| Compound | Case | Theory | Remark | Mean reaction energy (from zero up to this coverage) [eV] |
|---|---|---|---|---|
| initially clean rutile SnO2(110) with 2.3 O atoms per nm² each replaced by 2 Cl atoms | reaction O(surface) + Cl2(g) → 2 Cl(surface) + 1/2 O2(g), simulation cell with a 1.29 nm² cross-section parallel to the surface | RPBE//r2SCAN+rVV10 | not checked against measurements; sensitive to the slab's thickness | -0.76 |
| initially unpassivated ruthenium (0001) surface with hydrogen adsorbed to an areal density of 5.3 atoms/nm² | reaction H(g) → H(surface), simulation cell with a 0.76 nm² cross-section parallel to the surface | RPBE//r2SCAN+rVV10 | r2SCAN+rVV10 missed its lab check | -2.74 |